Computed values

* hexagonal La₂O₃ in P-3m1: PBE0 magnetic moment per atom 0.00 μB/atom
* Sc2SiO5 in P21/c, interstitial Cu: the study of a defect (r²SCAN, against HSE06's band edges) mid-gap defect formation energy in the most favourable chemical-potential limit 2.70 eV, formation energy of interstitial Cu at mid-gap, referenced to elemental Cu 2.70 eV